Calculated properties

When Tl5Se3 in R-3m is calculated with r²SCAN, the net magnetic moment μ is 0.00 Bohr magnetons per atom.
When YbOs₂P₂ in I4/mmm is calculated with r²SCAN, the electrical resistivity due to phonon scattering at room temperature in the direction of highest conductivity, calculated with r²SCAN is 8.12 μΩ-cm, the ρ_max/ρ_min over crystal directions in r2SCAN is 2.06, the ρ_ph(77 K) from Ziman's formula with r2SCAN is 1.80 μΩ-cm, the temperature coefficient of the phonon-limited resistivity at room temperature in r2SCAN is 0.38 % per K, the Drude relaxation time at room temperature (r2SCAN) is 28.6 fs and the plasma energy ħω_p (r2SCAN) is 3.72 eV.